Computed values

compound & symmetry & functional & mixing enthalpy with respect to Cm Zn5S3Se2 and Cm Mg5S3Se2 [meV per atom] \\
\hline
ordered Mg0.6Zn0.4S0.6Se0.4 & No. 8 & BLYP & 13.65 \\